## H4MnO2Br2 [C2/m], +2% uniaxial strain along [010]
r²SCAN results
remark: not the ground state
maximum first-shell bond length around oxygen: 0.976 Å
mean transverse strain ε_trans: -0.546 %

## LaAl₂Ge₂ [#164]
r²SCAN results
D(E) averaged from about 0.2 eV below to about 0.2 eV above E_F: 0.348 states/eV per atom

## CaGa₄O₇ [#15], -1% isotropic strain within the (001) plane
PET-OMAD-S+D3(BJ) (machine-learned potential) results
strain energy E_s: 1.568 meV/atom
average in-plane stress (tensile positive): -1.873 GPa

## BaSrTi₂O₆ [#123], uniaxially strained by -0.8% along [001]
AM05 results
strain energy E_s: 0.689 meV/atom
uniaxial stress σ (positive in tension): -2.286 GPa